{"compound": "SrPd3O4", "space_group": "Pm-3n", "system": "r2SCAN structure", "method": "r²SCAN with spin–orbit coupling", "remark": "it has a gap, or nearly one, in some functional, so may be no metal", "specific Sharvin conductance, (001) plane [×10¹⁵ S/m²]": 0.0543, "specific Sharvin conductance, (110) plane [×10¹⁵ S/m²]": 0.0540, "specific Sharvin conductance, (111) plane [×10¹⁵ S/m²]": 0.0544}
{"compound": "ZrOs2", "space_group": "P63/mmc", "system": "r2SCAN structure", "method": "HSE06", "specific Sharvin conductance, (0001) plane [×10¹⁵ S/m²]": 0.547, "specific Sharvin conductance, (10-10) plane [×10¹⁵ S/m²]": 0.376, "specific Sharvin conductance, (11-20) plane [×10¹⁵ S/m²]": 0.381, "specific Sharvin conductance, (10-11) plane [×10¹⁵ S/m²]": 0.434}
{"compound": "C15 W2Hf", "space_group": "Fd-3m, No. 227", "system": "r2SCAN-relaxed structure", "method": "r²SCAN with spin–orbit coupling", "specific Sharvin conductance, (001) plane [×10¹⁵ S/m²]": 0.468, "specific Sharvin conductance, (110) plane [×10¹⁵ S/m²]": 0.478, "specific Sharvin conductance, (111) plane [×10¹⁵ S/m²]": 0.477}
{"compound": "B2 GaRu", "system": "r2SCAN-relaxed structure", "method": "HSE06", "specific Sharvin conductance, (001) plane [×10¹⁵ S/m²]": 1.15, "specific Sharvin conductance, (110) plane [×10¹⁵ S/m²]": 1.22, "specific Sharvin conductance, (111) plane [×10¹⁵ S/m²]": 1.25}
{"compound": "Hg3Li", "space_group": "P63/mmc, No. 194", "system": "r2SCAN-relaxed structure", "method": "r²SCAN", "specific Sharvin conductance, (0001) plane [×10¹⁵ S/m²]": 0.641, "specific Sharvin conductance, (10-10) plane [×10¹⁵ S/m²]": 0.494, "specific Sharvin conductance, (11-20) plane [×10¹⁵ S/m²]": 0.511, "specific Sharvin conductance, (10-11) plane [×10¹⁵ S/m²]": 0.607}
{"compound": "LuAu2In", "space_group": "Fm-3m", "system": "r2SCAN structure", "method": "PBEsol", "specific Sharvin conductance, (001) plane [×10¹⁵ S/m²]": 0.682, "specific Sharvin conductance, (110) plane [×10¹⁵ S/m²]": 0.689, "specific Sharvin conductance, (111) plane [×10¹⁵ S/m²]": 0.727}
{"compound": "Ru3ZrC", "space_group": "Pm-3m, No. 221", "system": "r2SCAN-relaxed structure", "method": "LAK", "specific Sharvin conductance, (001) plane [×10¹⁵ S/m²]": 0.459, "specific Sharvin conductance, (110) plane [×10¹⁵ S/m²]": 0.423, "specific Sharvin conductance, (111) plane [×10¹⁵ S/m²]": 0.433}
{"compound": "Mg", "space_group": "I4/mmm, No. 139", "method": "r²SCAN", "remark": "not checked against measurements; in this method it relaxed into a higher symmetry; the lattice has imaginary phonons at 295 K in one or more functionals", "specific Sharvin conductance, (001) plane [×10¹⁵ S/m²]": 0.920, "specific Sharvin conductance, (100) plane [×10¹⁵ S/m²]": 0.921, "specific Sharvin conductance, (110) plane [×10¹⁵ S/m²]": 0.923, "specific Sharvin conductance, (101) plane [×10¹⁵ S/m²]": 0.921, "specific Sharvin conductance, (111) plane [×10¹⁵ S/m²]": 0.922, "average Sharvin conductance per unit area over all plane orientations [×10¹⁵ S/m²]": 0.919}
{"compound": "CrB-type NbB", "space_group": "Cmcm", "method": "r²SCAN (VASP)", "remark": "not checked against measurements", "specific Sharvin conductance, (001) plane [×10¹⁵ S/m²]": 0.573, "specific Sharvin conductance, (100) plane [×10¹⁵ S/m²]": 0.450, "specific Sharvin conductance, (010) plane [×10¹⁵ S/m²]": 0.562, "specific Sharvin conductance, (110) plane [×10¹⁵ S/m²]": 0.465, "specific Sharvin conductance, (101) plane [×10¹⁵ S/m²]": 0.489, "specific Sharvin conductance, (011) plane [×10¹⁵ S/m²]": 0.568}
{"compound": "GaAuMg", "space_group": "P-62m, No. 189", "system": "r2SCAN-relaxed structure", "method": "HSE06", "specific Sharvin conductance, (0001) plane [×10¹⁵ S/m²]": 0.547, "specific Sharvin conductance, (10-10) plane [×10¹⁵ S/m²]": 0.481, "specific Sharvin conductance, (11-20) plane [×10¹⁵ S/m²]": 0.483, "specific Sharvin conductance, (10-11) plane [×10¹⁵ S/m²]": 0.572}
{"compound": "Pb5Rh4", "space_group": "Fmmm, No. 69", "system": "structure optimized with r2SCAN, axes chosen so that c > b > a", "method": "HSE06", "specific Sharvin conductance, (001) plane [×10¹⁵ S/m²]": 0.329, "specific Sharvin conductance, (100) plane [×10¹⁵ S/m²]": 0.232, "specific Sharvin conductance, (010) plane [×10¹⁵ S/m²]": 0.225, "specific Sharvin conductance, (110) plane [×10¹⁵ S/m²]": 0.240, "specific Sharvin conductance, (101) plane [×10¹⁵ S/m²]": 0.237, "specific Sharvin conductance, (011) plane [×10¹⁵ S/m²]": 0.252}
{"compound": "Pd3Ti2", "space_group": "Cmcm, No. 63", "system": "DFT structure at the r2SCAN level, a axis longest and c shortest", "method": "PBEsol", "specific Sharvin conductance, (001) plane [×10¹⁵ S/m²]": 0.499, "specific Sharvin conductance, (100) plane [×10¹⁵ S/m²]": 0.392, "specific Sharvin conductance, (010) plane [×10¹⁵ S/m²]": 0.460, "specific Sharvin conductance, (110) plane [×10¹⁵ S/m²]": 0.457, "specific Sharvin conductance, (101) plane [×10¹⁵ S/m²]": 0.496, "specific Sharvin conductance, (011) plane [×10¹⁵ S/m²]": 0.491}
{"compound": "LiLaBi2", "space_group": "P4/nmm", "system": "r2SCAN structure", "method": "PBEsol", "remark": "without dispersion, so weakly bound layers or chains may lie too far apart", "specific Sharvin conductance, (001) plane [×10¹⁵ S/m²]": 0.105, "specific Sharvin conductance, (100) plane [×10¹⁵ S/m²]": 0.380, "specific Sharvin conductance, (110) plane [×10¹⁵ S/m²]": 0.337, "specific Sharvin conductance, (101) plane [×10¹⁵ S/m²]": 0.356, "specific Sharvin conductance, (111) plane [×10¹⁵ S/m²]": 0.326}
{"compound": "ullmannite-type PdSbS", "space_group": "P213", "system": "r2SCAN structure", "method": "LAK", "specific Sharvin conductance, (001) plane [×10¹⁵ S/m²]": 0.196, "specific Sharvin conductance, (110) plane [×10¹⁵ S/m²]": 0.187, "specific Sharvin conductance, (111) plane [×10¹⁵ S/m²]": 0.184}
{"compound": "InNi2Y2", "space_group": "Cmmm, No. 65", "system": "at the r2SCAN equilibrium geometry, lattice constants ordered c < a < b", "method": "LAK", "specific Sharvin conductance, (111) plane [×10¹⁵ S/m²]": 0.627}
{"compound": "Pt2LuB", "space_group": "P6222, No. 180", "system": "r2SCAN-relaxed structure", "method": "HSE06", "specific Sharvin conductance, (0001) plane [×10¹⁵ S/m²]": 0.121, "specific Sharvin conductance, (10-10) plane [×10¹⁵ S/m²]": 0.113, "specific Sharvin conductance, (11-20) plane [×10¹⁵ S/m²]": 0.111, "specific Sharvin conductance, (10-11) plane [×10¹⁵ S/m²]": 0.121}
{"compound": "L12 Pt3Ti", "system": "r2SCAN-relaxed structure", "method": "r²SCAN with spin–orbit coupling", "specific Sharvin conductance, (001) plane [×10¹⁵ S/m²]": 0.179, "specific Sharvin conductance, (110) plane [×10¹⁵ S/m²]": 0.185, "specific Sharvin conductance, (111) plane [×10¹⁵ S/m²]": 0.183}
{"compound": "SnPtY", "space_group": "Pnma, No. 62", "system": "crystal structure from r2SCAN, cell edges b, a, c in order of increasing length", "method": "r²SCAN", "specific Sharvin conductance, (111) plane [×10¹⁵ S/m²]": 0.448}
{"compound": "CdY2Ge2", "space_group": "P4/mbm, No. 127", "system": "r2SCAN-relaxed structure", "method": "r²SCAN", "specific Sharvin conductance, (001) plane [×10¹⁵ S/m²]": 0.291, "specific Sharvin conductance, (100) plane [×10¹⁵ S/m²]": 0.201, "specific Sharvin conductance, (110) plane [×10¹⁵ S/m²]": 0.200, "specific Sharvin conductance, (101) plane [×10¹⁵ S/m²]": 0.285, "specific Sharvin conductance, (111) plane [×10¹⁵ S/m²]": 0.277}
{"compound": "CaCu5-type Cu5Y", "system": "r2SCAN-relaxed structure", "method": "r²SCAN", "specific Sharvin conductance, (0001) plane [×10¹⁵ S/m²]": 0.982, "specific Sharvin conductance, (10-10) plane [×10¹⁵ S/m²]": 0.597, "specific Sharvin conductance, (11-20) plane [×10¹⁵ S/m²]": 0.629, "specific Sharvin conductance, (10-11) plane [×10¹⁵ S/m²]": 0.889}
{"compound": "Sc3P2", "space_group": "Pnma", "system": "r2SCAN structure, axes b < a < c", "method": "LAK", "specific Sharvin conductance, (111) plane [×10¹⁵ S/m²]": 0.322}
{"compound": "Hf5CuSb3", "space_group": "P63/mcm", "system": "r2SCAN structure", "method": "LAK", "specific Sharvin conductance, (0001) plane [×10¹⁵ S/m²]": 0.461, "specific Sharvin conductance, (10-10) plane [×10¹⁵ S/m²]": 0.253, "specific Sharvin conductance, (11-20) plane [×10¹⁵ S/m²]": 0.259, "specific Sharvin conductance, (10-11) plane [×10¹⁵ S/m²]": 0.403}
{"compound": "BiNiZr", "space_group": "F-43m, No. 216", "system": "r2SCAN-relaxed structure", "method": "HSE06", "specific Sharvin conductance, (001) plane [×10¹⁵ S/m²]": 0.548, "specific Sharvin conductance, (110) plane [×10¹⁵ S/m²]": 0.587, "specific Sharvin conductance, (111) plane [×10¹⁵ S/m²]": 0.615}
{"compound": "LuGe2", "space_group": "Cmcm", "method": "RPBE", "remark": "not checked against measurements", "specific Sharvin conductance, (001) plane [×10¹⁵ S/m²]": 0.708, "specific Sharvin conductance, (100) plane [×10¹⁵ S/m²]": 0.574, "specific Sharvin conductance, (010) plane [×10¹⁵ S/m²]": 0.416, "specific Sharvin conductance, (110) plane [×10¹⁵ S/m²]": 0.569, "specific Sharvin conductance, (101) plane [×10¹⁵ S/m²]": 0.622, "specific Sharvin conductance, (011) plane [×10¹⁵ S/m²]": 0.699}